crystal; symmetry; system; functional; remark; A_iso(²⁹Si) [MHz]; axial component b of the ²⁹Si hyperfine tensor (A∥ = a + 2b) [MHz]
silicon (Si); -; zirconium interstitial (Zr_i), charge 0, spin 1, about C3v symmetry, nucleus: Si with 4 Si at 2.31 to 2.49 Å and 1 Zr at 2.48 Å, 2.48 Å from the atom with the most spin; PBEsol on HSE06 geometries; "the ground state is unsure; not fully relaxed; the isotropic part lacks core polarization"; 4.35; 0.02
4H-SiC; P63mc; P on Si's site next to interstitial C, 4H polytype, charge +1, spin 1, on the hexagonal site of Si, about Cs symmetry, nucleus: Si with 4 C at 1.79 to 1.88 Å, 1.79 Å from the atom with the most spin, mean of 2 alike; r2SCAN on HSE06 geometries; the isotropic part lacks core polarization; -33.0; -4.08
beta-Si3N4; P63/m; Cr on Si's site, charge 0, spin 1, about Cs symmetry, nucleus: Si with 4 N at 1.73 Å, 3.04 Å from the atom with the most spin; HSE06; the isotropic part lacks core polarization; -5.59; -0.85